First-principles data

Q: What does r2SCAN molecular dynamics give for one impact of a neutral 25 eV Ar atom on bare anatase TiO2(101) (incident along the normal, aimed at a point 0.1 Å from the highest Ti atom, on a line that passes 1.58 Å from O at the top and 0.10 Å from Ti 0.9 Å below the top, slab at 0 K) (remark: one trajectory, not a mean)?
A: The kinetic energy of the atoms remaining in or on the target in the last MD frame (182 fs) is 9.36 eV, the change in potential energy ΔU at the end of the trajectory, t = 182 fs is 10.72 eV and the accumulated damping loss E_damp to the surrounding solid at the last time step (t = 182 fs) is 2.39 eV.

Task: estimate the r2SCAN molecular dynamics result for one impact of a neutral 50 eV Ar atom on tetragonal α-cristobalite SiO2(101) with 4.9 singly hydroxylated Si per nm² (incident along the normal, aimed at a point 0.1 Å from the highest Si atom, on a line that passes 0.87 Å from O at the top and 1.68 Å from H 0.1 Å above the top, slab at 0 K) (remark: one trajectory, not a mean).
Answer: kinetic energy of the atoms remaining in or on the target in the last MD frame (304 fs) 7.59 eV, change in potential energy ΔU at the end of the trajectory, t = 304 fs 16.98 eV and accumulated damping loss E_damp to the surrounding solid at the last time step (t = 304 fs) 21.98 eV

Q: What does r2SCAN molecular dynamics give for one impact of a neutral 4 eV Xe atom on bare (111) face of Pt (incident at 45° from the normal, on a line that passes 0.89 Å from Pt at the top and 1.11 Å from Pt at the top, slab at 0 K) (remark: one trajectory, not a mean)?
A: The kinetic energy of the atoms remaining in or on the target in the last MD frame (430 fs) is 0.67 eV, the change in potential energy ΔU at the end of the trajectory, t = 430 fs is 0.77 eV and the accumulated damping loss E_damp to the surrounding solid at the last time step (t = 430 fs) is 0.35 eV.

Task: estimate the r2SCAN molecular dynamics result for one impact of a neutral 5 eV H atom on bare (0001) face of Ru (incident along the normal, on a line that passes 0.77 Å from Ru at the top and 1.30 Å from Ru 2.0 Å below the top, slab at 0 K) (remark: the error in the total energy is over a tenth of the energy lost; one trajectory, not a mean; leaves out the loss to the electrons, which may be larger).
Answer: kinetic energy of the atoms remaining in or on the target in the last MD frame (93 fs) 0.06 eV, change in potential energy ΔU at the end of the trajectory, t = 93 fs 0.06 eV and accumulated damping loss E_damp to the surrounding solid at the last time step (t = 93 fs) 0.00 eV